DFT results

We ran DFT-HSE06 on neutral V_Si in MnMgSi (P4/nmm) (24-atom cell) and found that its density of states N(E) averaged over approximately E_F ± 0.4 eV is 0.328 states/eV per atom, its spin polarisation of the electronic states near the Fermi level is 8.74 %, its net spin magnetic moment per cell is 26.43 μB and its largest local spin magnetic moment μ_spin is 3.576 μB.
When U2Ni12P7 (P-6) is calculated with DFT-PBEsol, the spin polarisation of the electronic states near the Fermi level is 27.96 % and the largest local spin magnetic moment μ_spin is 1.521 μB.
When Si substituting for Zn in ZnTe (P6422) (8.33% Si) is calculated with DFT-HSE06, the lattice constant a is 4.296 Å, the unit cell dimension c is 9.855 Å, the average distance from the dopant site to its 4 nearest neighbors is 2.829 Å and the per-atom volume change ΔV/V_0 is 0.529 %.
We ran vdW-DF-C09 on the RhMoTi3 (001) surface (Cmcm) (6.6 Å film) and found that its E_vac − E_F is 4.09 eV.
When La2RhSe (R-3m) is calculated with DFT-HSE06, the calculated E_gap is 0.00 eV.
When the CdSbO2Cl (110) surface (P2_1/m) (13.2 Å film) is calculated with DFT-HSE06, the calculated E_gap is 3.49 eV.
We ran PET-OMAD-S (machine-learned potential) on ZnAgScY (F-43m) and found that its polycrystalline shear modulus in the Voigt-Reuss-Hill approximation is 26.87 GPa, its E_Hill is 71.80 GPa, its second-order elastic constant C11 is 95.53 GPa, its second-order elastic constant C12 is 61.81 GPa, its second-order elastic constant C44 is 36.72 GPa and its VRH Poisson's ratio is 0.336.
When rhombohedral KO3I (R3m) is calculated with DFT-r2SCAN (remark: doubtful), the E_f is -1.10 eV/atom. As measured, KO3I (P1) has a formation enthalpy of -508.4 kJ/mol (298 K).
When Re_Si in tribarium silicate (I4/mcm) (1 in 4) is calculated with MACE-MPA-0 (machine-learned potential), the ΔE_sub is 6.35 eV.
When the (110) surface of Y5PdIn4 (P4/mmm) (9.9 Å film) is calculated with DFT (LDA), the density of states N(E) averaged over approximately E_F ± 0.2 eV is 0.788 states/eV per atom.
When Ni_Pd in Pd2YLa (P4/mmm) (1 in 16) is calculated with DFT-HSE06, the density of states N(E) averaged over approximately E_F ± 0.4 eV is 0.628 states/eV per atom.
We ran optB88-vdW on Mo_Si (site 3 of 3) in moissanite-6H (carborundum) (1 in 24) (remark: doubtful: it includes the strain energy of another functional's geometry) and found that its ΔE_sub is 4.03 eV.
When HfZr3Pd4Ge4 (Pm) is calculated with DFT-r2SCAN, the calculated E_gap is 0.00 eV.
When a neutral Ge vacancy (site 5 of 7) in Ge13C (I-4m2) (28-atom cell, C-rich) is calculated with DFT-r2SCAN, the E_f is 2.82 eV.
We ran DFT-HSE06 on the indium antimony telluride (10-10) surface (P-3m1) (11.2 Å film) and found that its calculated E_gap is 0.00 eV.
When neutral V_Al (site 1 of 2) in Al3Ga2As5 (C2) (40-atom cell, from the pure elements) is calculated with DFT-PBEsol (remark: doubtful), the E_f is 3.90 eV.